Computed values

With revPBE+D3(BJ), we obtain for Tl₃Al₃Se₅Te (Cm) (remark: doubtful: it includes the strain energy of another functional's geometry) an E_f of -0.36 eV per atom.

Calculations on a Ga atom occupying a Hf lattice site in Mg₂HfSiO₆ (R3) (site fraction 1/4) with PBEsol yield a total magnetic moment per cell of 1 μ_B and a largest single-site spin moment (m_max) of 0.087 μ_B.

Calculations on the MgLiSn(110) surface (F-43m) (9.0 Å thick layer) with LDA yield a work function φ of 3.72 eV.

Calculations on the NiCu₂Al(11-20) surface (R-3m) (6.5 Å thick layer) with PBEsol yield a work function φ of 4.52 eV.

Calculations on Au2MgZnPt8 (Cm) with PBEsol yield an average volume per atom of 15.3 Å³/atom.

With PBEsol, we obtain for the In₃NAsSb(11-20) surface (P3m1) (6.3 Å thick layer) (remark: doubtful: it includes the strain energy of another functional's geometry) a surface formation energy of 0.36 J/m².

With PBE, we obtain for a (100) slab of titanium orthosilicate (TiSiO₄) (Cmmm) (9.4 Å thick layer) a theoretical band gap of 0.68 eV.

With LAK, we obtain for a S atom occupying a N lattice site in Hf₂CN (P4/mmm) (x_S = 25%) an electronic DOS in a window of about ±0.4 eV centered on the Fermi energy of 0.230 states/eV per atom.